First-principles data

Task: estimate the r2SCAN+rVV10 result for Zr(0001) in contact with SrF2(110).
Answer: separation between the metal and substrate slabs 2.52 Å

Task: estimate the r²SCAN result for Y3Zr on top of amorphous Al2O3 (remark: a learned potential made the glass).
Answer: work function Φ of the detached electrode 2.898 eV

Q: What does r2SCAN+rVV10 give for P-4m2 AlInAs2(100) [zincblende (110)] on Cm InGa3N4(010) [wurtzite (11-20)]?
A: The work of separation is 1.56 J/m^2, the d_min (film–substrate) is 1.82 Å and the interfacial dipole is 0.31 eV.

Task: estimate the r2SCAN+rVV10 with HSE06 band edges result for Pt(111) on In2O3(0001) (corundum structure).
Answer: E_c − E_F at the interface 0.71 eV

Task: estimate the r2SCAN+rVV10 result for TiAl(101) in contact with W-terminated W2B(001).
Answer: separation between the metal and substrate slabs 2.17 Å

Task: estimate the r2SCAN+rVV10 result for Pr(0001) grown on Ca4Bi2O(001).
Answer: d_min (film–substrate) 3.53 Å and interfacial dipole 0.81 eV

Q: What does r2SCAN+rVV10 with HSE06 band edges give for a Te2SO7(010)/MgV2O6(001) heterostructure?
A: The valence band offset ΔE_v (positive if lower in the substrate) is -1.59 eV and the conduction band offset ΔE_c (positive if lower in the substrate) is -0.75 eV.

Q: What does r2SCAN+rVV10 give for Pd20Te7(10-11) grown on CaNb2O4(010)?
A: The d_min (film–substrate) is 2.80 Å and the interfacial dipole is 2.25 eV.

Q: What does r2SCAN+rVV10 give for NbGa3(101) grown on TiSe2(0001)?
A: The work of separation is 1.02 J/m^2, the d_min (film–substrate) is 2.40 Å and the contact potential difference is -0.90 eV.

Task: estimate the r2SCAN+rVV10 result for In(101) in contact with YAlO3(100).
Answer: separation between the metal and substrate slabs 2.39 Å

Q: What does r²SCAN give for a ZrSi contact to Si(111), with Pt segregation?
A: The specific interface energy γ_i is 0.45 J/m^2.

Task: estimate the r2SCAN+rVV10 with HSE06 band edges result for a Nb3B2(110) contact to Sr4P2O(001) (remark: this method failed a lab check: a barrier's change between two metals on one substrate).
Answer: E_c − E_F at the interface 0.55 eV and E_F − E_v at the interface 1.35 eV